Computed values

With HSE06 on r2SCAN geometries, we obtain for a Zn atom (bonded to 3 O; to 4 O without the defect; 2.70 Å from the defect) at an O vacancy holding one H (charge +1; as H on metal; the missing O was bonded to 2 In and 1 Zn; nearest metals In at 2.1 Å, In at 2.1 Å, Zn at 2.7 Å, Zn at 3.6 Å and Zn at 3.6 Å) in amorphous InGaZnO4 of low density (5.53 g/cm³) (remark: such values missed their lab check; a learned potential made the glass) a C_Q (e²qQ/h) of ⁶⁷Zn of 54.9 MHz.